DFT results

We ran HSE06+D3(BJ) on Ti$_{2}$WMoS$_{2}$Se$_{6}$ (Pmm2) (-2% biaxial strain parallel to (010)) and found that its calculated band gap is 0.00 eV.